Simulation summary

Task: estimate the PBEsol at r2SCAN's lattice result for C_N-C_N in sinoite (disilicon dinitride oxide) (charge +2, C1 symmetry, local vibrational mode: the highest of 2, shared by the defect's C and C) (remark: its lab check passed, but had no case like this; the structure may be metastable in r2SCAN; may lie within the host's longitudinal optical band).
Answer: harmonic wavenumber 1284 cm-1

Q: What does HSE06 at r2SCAN's lattice give for Cl on C's site next to interstitial H in 4H-SiC (space group P63mc) (4H polytype, charge -1, C1 but nearly Cs symmetry, local vibrational mode: the highest of 3, mainly a stretch of Si-H)?
A: The harmonic wavenumber is 2202 cm-1.

Q: What does RPBE at r2SCAN's lattice give for interstitial N in beta-Si3N4 (space group P63/m) (charge +1, C1 symmetry, local vibrational mode: the highest of 2, mainly a stretch of N-N) (remark: the structure may be metastable in r2SCAN)?
A: The harmonic wavenumber is 1541 cm-1.

Task: estimate the rev-vdW-DF2 result for the band of the umbrella of SiH3 bonded to Si (one mode per cell) at the reacting site after the step Si2H6(g) → Si2H5* + H* (at neighbouring atoms of two dimers in one row (bare Ge and bare Ge)) on clean Ge(001)-(2×1) surface (A_cell = 2.6 nm²) (remark: the product may have lower forms).
Answer: harmonic wavenumber 821 cm-1